With transition-state theory on rev-vdW-DF2//r2SCAN+rVV10 (no better than guessing on published processes), we obtain for the initial uptake of MoCl5 after the inhibitor pyridine (100 Pa; a layer with a one-molecule gap in each cell wherever it stays) on bare Mo(110) versus methylated amorphous SiO2 (a model of SiOCH), with 2.8 Si-CH3 and 1.4 OH per nm² (precursor at 10 Pa) (remark: this method missed its lab check on sticking probabilities; first steps on ideal surfaces, not a film's selectivity; one patch of a glass that a learned potential made; the limits are for a further step that takes 1 s or no time; the slab may have a lower form; this approach missed its lab check on selectivity; uptake on Mo(110) may be too high) a lower limit of the common logarithm of the Mo(110)-to-SiOCH uptake-rate ratio at 550 °C of 1.4 and an orders of magnitude by which uptake on Mo(110) is faster than on SiOCH at 550 °C, upper limit of 4.4.